Simulation summary

Q: What does r²SCAN give for the (1 0 1) tetragonal molybdenum disilicide surface?
A: The surface formation energy is 2.3 J/m2.